Compound  Symmetry  Theory  Result
cubic Sr4As2Te  Fd-3m, cubic  r²SCAN+rVV10  volume 41.1 Å³/atom
Na2HgSnSe4  I-4  r²SCAN+rVV10 shifted to the HSE06 gap  refractive index at 589 nm (across c) 2.68; refractive index at 589 nm (along c) 2.69
tetragonal CoPd2Pt  P4/mmm, tetragonal  r2SCAN  unscreened plasma energy of free electrons 6.64 eV; least unscreened plasma energy over polarisations 5.40 eV; lowest plasmon 23.75 eV; plasmonic quality −ε1/ε2 at 633 nm 0.75; sunlight absorbed by an opaque piece 26 %; daylight through a 10 nm film 20 %
cubic NiAuSn  F-43m, cubic  r2SCAN  calculated band gap with spin-orbit coupling 0.00 eV
hexagonal SrCo3B2  P6/mmm, hexagonal  r2SCAN  energy of formation -0.05 eV/atom
tetragonal Bi3Ni18AsS16  I4/mmm, tetragonal  r2SCAN  electrons per atom (filled shells, Bi 6s) 1.9; band centre from the Fermi level (filled shells, Bi 6s) -11.24 eV; electrons per atom (filled shells, Bi 6p) 2.8; band centre from the Fermi level (filled shells, Bi 6p) -4.15 eV; electrons per atom (filled shells, Ni 3d) 8.8; band centre from the Fermi level (filled shells, Ni 3d) -2.36 eV
rhombohedral La3Pt7Au2  R-3m, rhombohedral  r2SCAN  states at Fermi level with spin-orbit coupling 0.61 per eV per atom
monoclinic KPb2MoF8  P2/m, monoclinic  r²SCAN+U  electrons per atom (filled shells, K 3p) 6.0; band centre from the valence band top (filled shells, K 3p) -11.45 eV; electrons per atom (filled shells, Pb 6s) 1.9; band centre from the valence band top (filled shells, Pb 6s) -5.55 eV; electrons per atom (filled shells, Pb 6p) 0.7; band centre from the valence band top (filled shells, Pb 6p) -4.40 eV
Fr2PuTe3  C2/m  r²SCAN+rVV10  energy of formation -1.20 eV/atom
SrNiSn2Ge  I4mm  r2SCAN  nearest neighbours (Ni–Ge) 2.31 Å; nearest neighbours (Ni–Sn) 2.57 Å; nearest neighbours (Sr–Ge) 3.35 Å
rhombohedral MgTe6O13  R-3, rhombohedral  r2SCAN  electron mass (in the ab plane) 4.1 m_e; electron mass (along c) 5.7 m_e
monoclinic V2Ni8Ge  C2/m, monoclinic  r2SCAN  colour CIELAB (L*) 83; colour CIELAB (a*) 0.00; colour CIELAB (b*) -1; colour CIELAB (C*) 1
orthorhombic Sr3AcSb2N  Immm, orthorhombic  r²SCAN+rVV10  nearest neighbours (Ac–N) 2.55 Å; nearest neighbours (Sr–N) 2.55 Å; nearest neighbours (Sr–Sb) 3.34 Å
rhombohedral Ag2Ga3Al6  R-3m, rhombohedral  r2SCAN  mean Bader charge (Ag) -0.75 e; mean Bader charge (Ga) -0.55 e; mean Bader charge (Al) 0.53 e
trigonal CsCd2F6  P-31m, trigonal  r2SCAN  site moments (Cd) 0.11 μB; site moments (F) 0.14 μB
Ag2Mg2TeO6  C2/m  r2SCAN  gap slope with pressure 32.4 meV/GPa; calculated gap slope with log volume -2.55 eV; calculated least direct gap slope with log volume -1.24 eV; hydrostatic bulk modulus 78.7 GPa